Simulation summary

r²SCAN+rVV10 predicts that a C atom (in a molecule with no bond to the surface; bonded to 3 H and Hf) of intact adsorbed Hf(MeCp)2Me(OMe) on α-cristobalite SiO2(101) with 4.9 single silanols per nm² (coverage 0.61 per nm²) has a minimum C–H bond length of 1.09 angstrom, a longest C–H bond length of 1.10 angstrom, a length of the C–Hf bond of 2.25 angstrom and a height above the topmost non-hydrogen atom of the adsorbate-free surface of 4.9 angstrom.